{"compound": "orthorhombic Sc3S4", "space_group": "Cmmm", "method": "DFT-r2SCAN", "ρ_calc [g/cc]": 3.13, "formation energy with respect to competing phases [meV/atom]": 6, "cohesive energy of the solid [eV/atom]": 5.61, "DOS(E_F) [per eV per atom]": 0.26}